Within r²SCAN+rVV10, AgAlBr₄ (No. 112) is found to have a calculated energy gap of 3.5 eV.
Within r²SCAN+rVV10, Tl2PoSe4 (I-42d) is found to have a bulk modulus B0 of 27 GPa.
Tl2NiMnO6 (R3) was studied in r²SCAN+U, where its density equals 9.18 g/cm3 and its formation energy with respect to competing phases equals 38 meV atom⁻¹.
GdLuO3 (R-3) was studied in HSE, where its calculated energy gap equals 5.7 eV.